Calculated properties

formula & space group & system & method & remark & result \\
\hline
dissociation of adsorbed CH₃N(CH₃)CH₂CH₂NCH₃ into CH₃N(CH₃)CH₂CHNCH₃* and H* on Si-terminated CoSi₂(111) & - & - & optB88-vdW//rev-vdW-DF2 & not checked against measurements & reaction energy with each species adsorbed separately 0.25 eV \\
formation of the ion–neutral complex PbH₂⁺ from PbH₃ by electron impact in the gas phase (other products: H + 2e⁻) & - & - & r²SCAN-D4//ωB97X-D3(BJ) & not checked against measurements & thermodynamic threshold (T = 0 K) 8.22 eV \\
clean (0001)-oriented α-Al₂O₃ surface & - & O atom (bonded to H and C, and to Al of the surface) of intact adsorbed iPrOH, coverage 0.73 per nm² & r²SCAN on r²SCAN+rVV10 geometries & - & Bader charge on O in the ground state -1.27 e; QTAIM charge of O in the presence of the core hole, including the hole's charge -0.81 e; adsorbate's uptake of Bader electrons in response to core ionisation (overstates the charge transfer) 0.12 \\
gas-phase ligand-exchange reaction MoO₂Br₂ + AlCl₃ → MoO₂BrCl + AlBrCl₂ & - & - & collision-limit rate theory on PW6B95-D3(BJ)//ωB97X-D3(BJ) & not checked against measurements; no saddle was found, and the real rate may be far lower & upper bound on log10(k∞/cm³ molecule⁻¹ s⁻¹) at 100 °C -10.0; upper bound on log10(k∞/cm³ molecule⁻¹ s⁻¹) at 200 °C -9.9; upper bound on log10(k∞/cm³ molecule⁻¹ s⁻¹) at 300 °C -9.8; upper bound on log10(k∞/cm³ molecule⁻¹ s⁻¹) at 400 °C -9.7 \\
gas-phase dissociative electron attachment e⁻ + HfCpCl2 → HfCpCl + Cl⁻ & - & - & CCSD(T)//ωB97X-D3(BJ) & not checked against measurements; a ground state's spin is unsure & thermodynamic threshold (T = 0 K) 1.69 eV \\
the aqueous conversion of [WO(O2)2(OH)2]²⁻ (distorted pentagonal bipyramidal, singlet, ligand bound by 4 O) to [WO2(O2)2]²⁻ (pentagonal pyramidal, singlet, ligand bound by 4 O) & - & balanced by liquid water; ligand, in any protonation state: peroxide & LC-ωPBE-D3(BJ)/SMD//B3LYP-D4 with no outer waters & not checked against measurements & ΔG° at 25 °C -8.6 kJ/mol \\
CH₃CH(CH₃)CH₃(ads) on IrAl(110) with Al/Ir termination & - & - & rev-vdW-DF2 & - & adsorption zero-point energy difference, adsorbed minus free state -0.03 eV; sum of net atomic Bader charges over the adsorbate -0.01 e; work function change upon adsorption at one adsorbate per 1.02 nm² -0.44 eV; top harmonic vibrational frequency of the adsorbed species 2989 cm^-1 \\
Si3Ge (P-4m2) with Sb on 2.08% of the Si sites (7.5×10²⁰ cm⁻³) & - & ordered alloy, periodic array of neutral dopants, site beside 2 Si and 2 Ge, at the undoped r2SCAN lattice, site symmetry mm2, no spin-orbit coupling & LAK on r²SCAN geometries & the same calculation in HSE06 missed its lab check; another form is close in energy, and other methods may prefer it & m*_opt (undoped host, rigid bands, same electron concentration) 0.456 m₀; unscreened plasmon energy of the undoped host at matched electron density in the rigid-band approximation (RBA) 1.51 eV \\
gas-phase negative ion formation via e⁻ + RuI(CO) → Ru(CO)⁻ + I & - & - & r²SCAN-D4//ωB97X-D3(BJ) & not checked against measurements; includes a large, rough spin-orbit shift; a ground state's spin is unsure & thermodynamic threshold (T = 0 K) 1.28 eV \\
InGaZnO4 & P2/m & Mn on Ga's site, with its cations ordered, in its lowest form at each charge & HSE06 & the supercell may bias an open shell's anisotropy; not checked against measurements & algebraically smallest eigenvalue of Pij, the elastic dipole tensor, in the 0 charge state (positive if the crystal expands) -2.0 eV; middle principal value of the elastic dipole tensor Pij at q = 0 (positive = expands the crystal) 2.2 eV; P1 in the 0 charge state (elastic dipole principal values ordered P1 ≥ P2 ≥ P3, positive for dilatation of the crystal) 3.2 eV \\
an adlayer of CH2CHCH2 on Ir(211) & - & 1.09 nm² cell & r²SCAN+rVV10//rev-vdW-DF2 & a forced packing, past saturation & ΔEf per adsorbate at 6.4 nm^-2 vs. CH₄(g) and H₂(g), mean 2.58 eV; ΔEf per adsorbate at 7.3 nm^-2 vs. CH₄(g) and H₂(g), mean 3.06 eV \\
surface reaction Mo(CH₂CHCH₂)(ads) + O(ads) → Mo(ads) + CH₂CH(CH₂)O(ads) on Mo(111) & - & - & harmonic transition-state theory on rev-vdW-DF2 & this method missed its lab check on barriers; the saddle has no imaginary mode on a rigid slab; the saddle is only one stage's, and another may be higher; DFT didn't follow the whole path & log10 k_fwd (s⁻¹ per site, unit coverages) at 200 °C -10.2; log10 k_fwd (s⁻¹ per site, unit coverages) at 300 °C -6.3; log10 k_fwd (s⁻¹ per site, unit coverages) at 400 °C -3.6; log₁₀(k_−1/s⁻¹), reverse step, per site with θ = 1 for each reacting adsorbate, T = 300 °C 7.3 \\
isolated neutral Sr–Zr atom pair & - & lowest electronic state found, spin-unrestricted & scalar-relativistic r²SCAN & - & expectation value of the total spin-squared operator S² at r = 0.3 Å 0.00; expectation value of the total spin-squared operator S² at r = 0.35 Å 0.00; expectation value of the total spin-squared operator S² at r = 0.4 Å 0.00; expectation value of the total spin-squared operator S² at r = 0.45 Å 0.00; expectation value of the total spin-squared operator S² at r = 0.5 Å 2.01; expectation value of the total spin-squared operator S² at r = 0.6 Å 2.00 \\
CH₃C(CH₃)NH adsorbate on Al₃Ta(110), Al-terminated & - & - & RPBE//rev-vdW-DF2 & the same calculation in rev-vdW-DF2 missed its lab check on binding energies & harmonic free energy of adsorption at 10 Pa and 200 °C 0.62 eV; harmonic free energy of adsorption at 10 Pa and 300 °C 0.87 eV; harmonic free energy of adsorption at 10 Pa and 400 °C 1.12 eV \\
the aqueous cleavage of the Si-N bond of Si(OH)3-NH2 (a cluster model of silicon nitride) by F⁻ & - & 2 further explicit waters, etchant at 1 mol/L, associative path & DLPNO-CCSD(T)/CBS//B3LYP-D4 plus ωB97M-V/SMD solvation & this method missed its lab check & relative Gibbs energy of the pre-reactive complex (25 °C, separated reactants as zero) 5.3 kJ/mol; Gibbs free energy of the first transition state (Si-F bond formation) relative to the separated reactants at 25 °C 37.2 kJ/mol; ΔG for forming the first intermediate, an adduct, from the separate reactants at 25 °C 15.5 kJ/mol; G(TS2) − G(separated reactants) for H transfer at 25 °C 34.3 kJ/mol; ΔG(separated reactants → adduct Int2) at 25 °C 21.4 kJ/mol; Gibbs free energy of the third intermediate (adduct) relative to the separated reactants at 25 °C 5.5 kJ/mol \\
gas-phase dissociation Si(vinyl)3 → Si(vinyl)2 + C2H3 & - & - & CCSD(T)//ωB97X-D3(BJ) & not checked against measurements & dissociation energy at 0 K 2.94 eV \\
amorphous HfO₂ with 6.7×10¹⁴ OH/cm² & - & reaction O-H* + SiMe(NMe2)3 → O-SiMe(NMe2)2* + HNMe2 (SiMe(NMe2)3 = tris(dimethylamino)(methyl)silane), 1.19 nm² cell & rev-vdW-DF2//r²SCAN+rVV10 & r2SCAN+rVV10 missed its lab check on barriers; one patch of a glass that a learned potential made & energy barrier with respect to the adsorbed state 1.08 eV; ETS − E(separated reactants) 0.04 eV \\
rock salt Al0.75Sc0.25N with compensating vacancies on 4.17% of the cation sites and compensating vacancies on 4.17% of the N sites & - & stress-free, one quasi-random Al34Sc12N46 cell & r²SCAN+rVV10 & this method missed its lab check & ΔE relative to wurtzite 91.5 meV per formula unit \\
rutile TiO2 & - & (111) film clamped to the lattice of SnO2, space group Cc, the ideal rutile cell's axes a ≤ b, single domain at 0 K and fixed strain & LDA & the same calculation in r2SCAN+rVV10 missed its lab check; the cell is polar, so this may be a frozen ferroelectric's response; undoped rutile TiO2 comes out much too soft & out-of-plane differential permittivity averaged over fields from −1 to +1 MV/cm 151; induced polarization along the film normal at E = 1 MV/cm (stiffer bias polarity) 10.72 μC cm⁻²; capacitive energy density at 1 MV/cm (E ⊥ film plane, stiffer bias direction) 5.05 J/cm³ \\
aqueous Si(SiH₃)₃–Br + F⁻ reaction (Si–Br scission, cluster model of Si after halogen etching) & - & 3 further explicit waters, etchant at 1 mol/L, associative path & DLPNO-CCSD(T)/CBS//B3LYP-D4 plus ωB97M-V/SMD solvation & this method missed its lab check; the change with temperature is unreliable; rough, as its top isn't a saddle & log10 of the pseudo-first-order Eyring rate constant per bond in s⁻¹ at 80 °C and 1 mol/L etchant 2.3 \\
Ta (tantalum) & Im-3m, cubic & in tension along [111], other stresses relaxed & r²SCAN & this method missed its lab check; the structure may change to another form before the highest stress; in r2SCAN an instability sets in before the peak & ideal tensile strength (first maximum of the true stress) 30.3 GPa; ideal strength normalized by Young's modulus 0.155 \\
amorphous In-Ga-O with In:Ga = 3:1 & - & O atom (bonded to 4 In; 3.34 Å from the defect) at an O vacancy (charge +2; the missing O was bonded to 2 In and 1 Ga; nearest metals In at 2.5 Å, In at 2.6 Å, Ga at 2.9 Å, Ga at 3.1 Å and In at 3.5 Å) & r²SCAN & such values missed their lab check; a learned potential made the glass & ¹⁷O QCC (C_Q) -2.02 MHz; quadrupole asymmetry parameter η 0.28 \\
wurtzite Al0.67Sc0.33N with Ga on 8.33% of the cation sites & - & (0001) film at +3% biaxial strain, one quasi-random Al28Sc16Ga4N48 cell, uniform polarization reversal through the layered hexagonal structure & PBEsol & not checked against measurements & ΔEsw (switching barrier) 53.3 meV per formula unit; total energy change on polarization reversal with the dopant configuration frozen 3.0 meV per formula unit \\
gaseous ZnMe(SiCl3)⁺ & - & doublet, cation of: methyl(trichlorosilyl)zinc & ωB97X-D3(BJ) & - & Zn partial atomic charge (Hirshfeld) 0.54 e; methyl ligand charge (Hirshfeld) 0.06 e; Hirshfeld charge on the trichlorosilyl ligand 0.40 e; Hirshfeld ρs(Zn) 0.14; methyl Hirshfeld spin population 0.31; Hirshfeld spin population on the trichlorosilyl ligand 0.55 \\